First-principles data

With r2SCAN+rVV10, we obtain for ordered Sb$_2$Te$_{1.5}$Se$_{1.5}$ (Pmc2$_1$, orthorhombic) a modulus of rigidity of 9 GPa and an elastic modulus (E) of 25 GPa.
With DFT (r2SCAN), we obtain for Ca4ZrN4 (P-1) a modulus of rigidity of 44 GPa and an elastic modulus (E) of 113 GPa.
With DFT (r2SCAN), we obtain for FeGaAl (Pmmm) a modulus of rigidity of 72 GPa and an elastic modulus (E) of 177 GPa.
Calculations on Bi$_2$Sn$_2$Te$_5$ (P$\bar{3}$m1, trigonal) with r2SCAN+rVV10 yield a modulus of rigidity of 22 GPa and an elastic modulus (E) of 55 GPa.
Calculations on Y7SbS5 (Cmcm) with r2SCAN+rVV10 yield a modulus of rigidity of 44 GPa and an elastic modulus (E) of 113 GPa.
With r2SCAN+rVV10, we obtain for ordered CdSe$_{0.25}$S$_{0.75}$ (P$\bar{4}$3m, cubic) a modulus of rigidity of 16 GPa and an elastic modulus (E) of 43 GPa.
With DFT (r2SCAN), we obtain for Sc$_5$As$_4$Te (Immm, orthorhombic) a modulus of rigidity of 59 GPa and an elastic modulus (E) of 143 GPa.
Calculations on Rh3Se8 (R-3) with DFT (r2SCAN) yield a modulus of rigidity of 54 GPa and an elastic modulus (E) of 135 GPa.
With DFT (r2SCAN), we obtain for CeNiPb (F$\bar{4}$3m, cubic) a modulus of rigidity of 44 GPa and an elastic modulus (E) of 112 GPa.
Calculations on Sc$_6$Bi$_5$Te (C2/m, monoclinic) with DFT (PBEsol) yield a modulus of rigidity of 35 GPa and an elastic modulus (E) of 90 GPa.
Calculations on ScZrN$_2$ (P4/mmm, tetragonal) with DFT (r2SCAN) yield a modulus of rigidity of 179 GPa and an elastic modulus (E) of 431 GPa.
With r2SCAN+rVV10, we obtain for K$_2$Ag$_4$S$_3$ (C2/m, monoclinic) a modulus of rigidity of 16 GPa and an elastic modulus (E) of 43 GPa.
Calculations on NiAgSn$_2$ (P$\bar{3}$m1, trigonal) with DFT (r2SCAN) yield a modulus of rigidity of 37 GPa and an elastic modulus (E) of 97 GPa.
Calculations on Mn$_3$Ni$_9$Ga$_3$Al (P4/mmm, tetragonal) with DFT (r2SCAN) yield a modulus of rigidity of 72 GPa and an elastic modulus (E) of 189 GPa.
With r2SCAN+rVV10, we obtain for HgAsP (R3m, rhombohedral) a modulus of rigidity of 15 GPa and an elastic modulus (E) of 39 GPa.
With r2SCAN+rVV10, we obtain for ordered CdSe$_{0.5}$S$_{0.5}$ (P3m1, trigonal) a modulus of rigidity of 15 GPa and an elastic modulus (E) of 41 GPa.
With DFT (PBEsol), we obtain for SrPdGa$_3$ (Cmcm, orthorhombic) a modulus of rigidity of 39 GPa and an elastic modulus (E) of 100 GPa.
Calculations on kesterite-type Cu$_2$MgSnSe$_4$ with DFT (r2SCAN) yield a modulus of rigidity of 23 GPa and an elastic modulus (E) of 60 GPa.
Calculations on Li$_8$NbO$_6$ (P$\bar{1}$, triclinic) with r2SCAN+rVV10 yield a modulus of rigidity of 68 GPa and an elastic modulus (E) of 169 GPa.
Calculations on Pd6Ag5Ga (Immm) with DFT (r2SCAN) yield a modulus of rigidity of 29 GPa and an elastic modulus (E) of 82 GPa.
With r2SCAN+rVV10, we obtain for L12 AgAu$_3$ (Pm$\bar{3}$m, cubic) a modulus of rigidity of 27 GPa and an elastic modulus (E) of 75 GPa.
Calculations on ThTaC$_2$ (Pnma, orthorhombic) with DFT (r2SCAN) yield a modulus of rigidity of 120 GPa and an elastic modulus (E) of 302 GPa.
With r2SCAN+rVV10, we obtain for Sc$_2$CoAgSn$_2$ (P2$_1$/m, monoclinic) a modulus of rigidity of 36 GPa and an elastic modulus (E) of 96 GPa.
In experiments on ZnSnAs2 (I-42d), the Young's modulus is 97.7 GPa. With DFT (r2SCAN), we obtain for chalcopyrite ZnSnAs$_2$ (I$\bar{4}$2d, tetragonal) a modulus of rigidity of 36 GPa and an elastic modulus (E) of 90 GPa.